Computed values

With HISS, we obtain for an O vacancy decorated with H and F near the interface of amorphous HfO2 on amorphous SiO2 (d_int = 0.3 Å (in a-HfO2, from interface #1)) (remark: one site in one model; the glass itself may hold the carrier; the same calculation in HSE06 missed its lab check) a transition level above valence band of amorphous HfO2 (0/-2) of 5.43 eV.